DFT results

crystal, space group, theory, N(E) within ~0.2 eV of E_F [states/eV per atom]
GaGeSbSe4, R3m, rVV10, 0.186